Simulation summary

Crystal	Space group	Theory	ΔE<sub>f</sub> [eV atom⁻¹]
NiCrOF5	P1	r2SCAN+U	-2.28
Ag2ZnSnS4	I-42m	r2SCAN+rVV10	-0.47